Computed values

compound, space group, case, functional, result
tantalum trialuminide, I4/mmm, "D0_22 structure, biaxial tension in (001) with ε₁₁ = ε₂₂, σ₃₃ = 0 along the plane normal", RPBE, in-plane Cauchy stress (σ1 + σ2)/2 under 0.8% biaxial strain 2.37 GPa; in-plane Cauchy stress (σ1 + σ2)/2 under 2% biaxial strain 5.59 GPa; in-plane Cauchy stress (σ1 + σ2)/2 under 4% biaxial strain 10.0 GPa; in-plane Cauchy stress (σ1 + σ2)/2 under 6% biaxial strain 13.5 GPa; in-plane Cauchy stress (σ1 + σ2)/2 under 8% biaxial strain 16.2 GPa; in-plane Cauchy stress (σ1 + σ2)/2 under 10% biaxial strain 18.2 GPa
aluminum arsenide, F-43m, "under equibiaxial tensile strain in the (110) plane, relaxed along the normal", r2SCAN, in-plane Cauchy stress (σ1 + σ2)/2 under 12% biaxial strain 13.0 GPa; in-plane Cauchy stress (σ1 + σ2)/2 under 14% biaxial strain 13.8 GPa; in-plane Cauchy stress (σ1 + σ2)/2 under 16% biaxial strain 14.2 GPa; in-plane Cauchy stress (σ1 + σ2)/2 under 18% biaxial strain 14.2 GPa; in-plane Cauchy stress (σ1 + σ2)/2 under 20% biaxial strain 14.0 GPa; in-plane Cauchy stress (σ1 + σ2)/2 under 22% biaxial strain 13.5 GPa